First-principles data

With HSE03, we obtain for NbTi4N4 (I4/m) a density of states within about 0.2 eV of the Fermi level of 0.371 states/eV per atom.
With r²SCAN+D3(BJ), we obtain for arsenic substituting for selenium (site 3 of 3) in a sheet of ordered InSe0.75S0.25 (sublattice concentration 1/12) (remark: doubtful) an ionization potential of 6.08 eV.
Calculations on bromine substituting for chlorine (1-fold site) in potassium hexachloroniobate(IV) (P4/mnc) (sublattice concentration 1/24) with r²SCAN+SOC yield a density of states within about 0.4 eV of the Fermi level of 0.783 states/eV per atom.
Calculations on a (101) slab of Ga2Co4Mn2C (slab thickness of about 8 Å, indexed in the ordered cell, Co atoms nearest the surface replaced with Fe) with r2SCAN yield a density of states within about 0.2 eV of the Fermi level of 0.477 states/eV per atom, a spin polarisation near the Fermi level of -18.35 % and a largest spin moment on one atom of 3.528 μB.
With BEEF-vdW, we obtain for a neutral missing zirconium atom (14-fold site) in Bi2FeZr6 (P31m) (27-atom simulation cell, with respect to the elemental phases) (remark: doubtful: it includes the strain energy of another functional's geometry) a formation energy of 2.69 eV.
With r2SCAN, we obtain for the (100) facet of Au8Rh (I4/mmm) (thickness t = 8.6 Å) (remark: doubtful) a density of states within about 0.2 eV of the Fermi level of 0.425 states/eV per atom.
With PBEsol, we obtain for the (100) facet of BiKO2 (C2/c) (thickness t = 15.9 Å) a surface energy of 0.47 J/m².
Calculations on neutral arsenic on the phosphorus site (site 6 of 6) in Al6GaP6As (R3m) (42-atom simulation cell, with respect to the elemental phases) with HSE06 (remark: doubtful: it includes the strain energy of another functional's geometry) yield a formation energy of 0.25 eV.
Calculations on a neutral S vacancy (site 4 of 4) in ScBiS2 (P1) (32-atom cell, from the pure elements) with LDA (remark: doubtful: it includes the strain energy of another functional's geometry) yield a formation energy of 2.83 eV.
With r2SCAN, we obtain for RbKGeI4 (Cmcm) a volume of 44.5 Å³ per atom.
Calculations on RhScAs (Pnma) with PET-MAD-S 1.6 (machine-learned potential) yield a volume of 16.2 Å³ per atom.
Calculations on Pb substituting for Ta in C15 TaV2 (Fd-3m) (1 in 8) with r2SCAN yield a lattice constant a of 7.143 Å, a mean distance from the doped site to its 16 nearest neighbours of 3.062 Å and a change in volume per atom of 1.492 %.
Calculations on the (100) facet of Mo4Nb5 (I4/mmm) (thickness t = 14.4 Å) with HSE06 yield a density of states within about 0.2 eV of the Fermi level of 0.668 states/eV per atom.
Calculations on Sn2AgPd (P-3m1) with PBEsol yield a bulk modulus of 93 GPa.
Calculations on Ti substituting for Al in chalcopyrite AgAlSe2 (I-42d) (1 in 10) with PBEsol yield a substitution energy of 0.33 eV.
With LDA, we obtain for a neutral missing tin atom in Sn2Ti6O (Fm-3m) (36-atom simulation cell, with respect to the elemental phases) (remark: doubtful: it includes the strain energy of another functional's geometry) a formation energy of 3.33 eV.
With r2SCAN, we obtain for silicon substituting for tellurium (3-fold site) in beta-arsenic telluride (R-3m) (sublattice concentration 1/21) (remark: doubtful: it includes the strain energy of another functional's geometry) a substitution energy of 1.20 eV.
With rVV10, we obtain for Mo substituting for W (site 2 of 2) in TaNbW2Se8 (P3m1) (1 in 8) a substitution energy of -0.43 eV.
With HSE06, we obtain for Bi2AuK5 (R-3m) a calculated widest gap near the Fermi level of 0.810 eV and a calculated gap between filled and empty levels of 0.810 eV.
Calculations on HgZnMg6Se6Te2 (Cm) with r²SCAN+D3(BJ) (remark: doubtful: it includes the strain energy of another functional's geometry) yield an energy of mixing from Mg3ZnSe3Te and Mg3HgSe3Te in the Pm structure of 0.603 meV/atom.
Calculations on niobium substituting for molybdenum in AgMoCl6 (R-3) (sublattice concentration 1/4) with r2SCAN yield a lattice constant a of 6.220 Å, a lattice constant c of 17.19 Å, a mean distance from the doped site to its 6 nearest neighbours of 2.365 Å and a change in volume per atom of 1.596 %.
With PBEsol, we obtain for a neutral missing tantalum atom in AlRuVTa (F-43m) (32-atom supercell) a density of states within about 0.4 eV of the Fermi level of 0.604 states/eV per atom, a spin polarisation near the Fermi level of 28.08 %, a net spin moment of the cell of 18.91 μB and a largest spin moment on one atom of 1.852 μB.
Calculations on a sheet of ZrTeS4 (P2/m) (4 layers) with HISS+SOC yield a calculated smallest direct gap of 1.741 eV and a hole mass (harmonic mean over directions) of 0.175 m_e.
Calculations on TiZrGe (I4/mmm) with r²SCAN+SOC yield a density of states within about 0.4 eV of the Fermi level of 0.930 states/eV per atom.
Calculations on the (11-20) surface of HfZrPd4In2 (P-6m2) (4.5 Å film) with PET-MAD-S 1.6 (machine-learned potential) yield a surface energy of 1.45 J/m².
With MS-PBEl, we obtain for tungsten substituting for palladium in delta-Al3Pd2 (sublattice concentration 1/18) a density of states within about 0.4 eV of the Fermi level of 0.322 states/eV per atom.
Calculations on a (010) film of CaO3 (about 9 Å thick, with Se for the outermost O) with LDA yield an ionization potential of 6.11 eV.
Calculations on Pd2Cr2W3MoN2 (Fmmm) with PBEsol yield a volume of 12.6 Å³ per atom.
Calculations on AuScY2 (Imm2) with PET-OMAD-S (machine-learned potential) yield a lowest optical phonon at the zone centre (negative if imaginary) of 51.88 cm⁻¹.
Calculations on a 2D form of NbS2Br2 (C2/m) (2-layer slab) with HSE06+D3 yield a calculated smallest direct gap of 2.593 eV.
Calculations on LaBaSb (I4/mmm) with SCAN+rVV10 yield a density of states within about 0.4 eV of the Fermi level of 1.043 states/eV per atom.
With r2SCAN, we obtain for SnAu2Sb (R-3m) a volume of 23.1 Å³ per atom.